Nb3AlC2 (P63/mmc, hexagonal) was studied in r2SCAN meta-GGA, where its elastic shear modulus equals 148 GPa and its Young's modulus equals 361 GPa.
CaCuN (P42/mmc) was studied in r2SCAN meta-GGA, where its V/N equals 15.1 Å3/atom.
Within r²SCAN+rVV10, Ga2MoO6 (P42/mnm) is found to have a V/N of 10.2 Å3/atom.
Within r2SCAN meta-GGA, Na3LaMo4O12 (Im-3) is found to have a maximum on-site magnetic moment of 0.78 μ_B, a saturation magnetisation μ_0M_s of 0.00 T, an absolute value of the spin polarization at EF of 25 % and an energetic preference for ferromagnetism over the lowest-lying alternative ordering of 24 meV per magnetic atom.
The (0 0 1) facet of Mn2Fe3GeSi2 (Cmcm, orthorhombic) was studied in r2SCAN meta-GGA, where its electron work function equals 4.16 eV.
The (1 0 1) facet of LaPrNi8Ru2 (Pmma, orthorhombic) was studied in r2SCAN meta-GGA, where its surface formation energy equals 1.95 J m⁻².
Pb17BiTi6O36 (Cm, monoclinic) was studied in r²SCAN+rVV10, without spin-orbit coupling, at 300 K, where its DOS effective mass of electrons mde equals 2.92 m_e and its DOS effective mass md* for holes equals 5.01 m_e.
Within HSE06 hybrid DFT, Al4V7O16 (R-3m, rhombohedral) is found to have a calculated energy band gap of 1.55 eV.
Within r2SCAN meta-GGA, the (0 0 1) facet of K16Cd8OTe15 (P-1, triclinic) (remark: on (001), next to K and O) is found to have an activation barrier Ea for H2(ads) dissociation calculated with the r2SCAN functional of 0.14 eV, a ΔE‡_diss from H2(g) (r²SCAN) of 0.01 eV, an E_ads(dissociated H2, adjacent fragments, r2SCAN) of -0.18 eV and a r2SCAN transition-state energy for H2 dissociation of 0.01 eV.
Within r²SCAN+rVV10, the (2 3 0) facet of wurtzite-kesterite silver zinc tin sulfide (remark: perhaps lowered by a distortion) is found to have a surface formation energy of 0.49 J m⁻².
Within r²SCAN+rVV10, MgZnBe2Te4 (P21, monoclinic) is found to have a formation energy from the elements of -0.59 eV per atom.
Within r2SCAN meta-GGA, GaPaSe4 (C2/m) is found to have a V/N of 30.6 Å3/atom.
Mg2SnO4 (P4122) was studied in HSE06 hybrid DFT, where its calculated Eg (direct) equals 4.86 eV and its bandgap calculated with spin–orbit coupling (SOC) equals 4.75 eV.
Within HSE06 hybrid DFT, CsLaTaNbO7 (Cm, monoclinic) is found to have a calculated Eg (direct) of 3.55 eV and a bandgap calculated with spin–orbit coupling (SOC) of 3.49 eV.
The (1 0 0) facet of ThTeS (Pnma, orthorhombic) was studied in r2SCAN meta-GGA, where its surface formation energy equals 0.67 J m⁻².
Na2Li4VSbS8 (P-4m2, tetragonal) was studied in r²SCAN+rVV10, where its D_calc equals 2.23 g/cm3, its energy relative to the most stable decomposition products equals 106 meV atom⁻¹ and its cohesive energy Ec equals 3.58 eV per atom.
Within r2SCAN meta-GGA, Li2HgCl4 (Fd-3m, cubic) is found to have a magnetization M of 0.00 Bohr magnetons per atom.
Co5Al3 (Cmmm) was studied in r2SCAN meta-GGA, where its maximum on-site magnetic moment equals 2.22 μ_B, its saturation magnetisation μ_0M_s equals 0.76 T, its absolute value of the spin polarization at EF equals 83 % and its energetic preference for ferromagnetism over the lowest-lying alternative ordering equals 58 meV per magnetic atom.
Within HSE06 hybrid DFT, Ga4Ge3O12 (C2/m) (carriers: electrons) is found to have a minimum vertical separation between the two lowest conduction bands near the CBM (HSE06, up to 5 eV) of 2.25 eV.
Within r²SCAN+rVV10, ScGeCl (P4/nmm, tetragonal) is found to have a magnetization M of 0.00 Bohr magnetons per atom.
The (001) surface of MnCo2Ir7 (Pm) (slab: large) was studied in RPBE, where its N adsorption energy (RPBE) equals -0.02 eV, its O adsorption energy (RPBE) equals 0.89 eV and its difference in energy of adsorption (N minus O) at the GGA-RPBE level equals -0.91 eV.
TcGaAl (P3212, trigonal) was studied in r²SCAN+rVV10, where its formation energy from the elements equals -0.38 eV per atom.
Within r²SCAN+rVV10, CsRb3Cd4Cl12 (Pm, monoclinic) is found to have a V/N of 27.2 Å3/atom.
Within r2SCAN meta-GGA, CdGa32Al3N36 (P3, trigonal) (remark: the magnetic order is undecided) is found to have a magnetization M of 0.01 Bohr magnetons per atom.
Within r²SCAN+rVV10, Ge7Se12Cl4 (P-4, tetragonal) is found to have a formation energy from the elements of -0.48 eV per atom.
Within r2SCAN meta-GGA, Ti8As2S9 (C2/m, monoclinic) is found to have a calculated energy band gap of 0.00 eV.
Ca3SbBO3 (P63/mmc, hexagonal) was studied in r2SCAN meta-GGA, where its magnetization M equals 0.00 Bohr magnetons per atom.
Be4GeN4 (P42/nmc, tetragonal) was studied in r2SCAN meta-GGA, where its bulk elastic modulus equals 209 GPa.
Within r²SCAN+rVV10, Hg11Cd9Te4S16 (P-4) is found to have a magnetization M of 0.00 Bohr magnetons per atom.
La2NF (R-3m) was studied in r2SCAN meta-GGA, where its magnetization M equals 0.00 Bohr magnetons per atom.
Within r²SCAN+rVV10, averaged at 300 K, TlGa(SO4)2F2 (P21/c, monoclinic) is found to have an avg. mh* of 3.12 m_e.
In16Ga15Si2P31 (Pm, monoclinic) was studied in HSEsol, where its magnetization M equals 0.00 Bohr magnetons per atom.